Nb-Ni-Bi compound Nb4NiBi2 in I4/mcm / DFT (r2SCAN) / bulk modulus: 114 GPa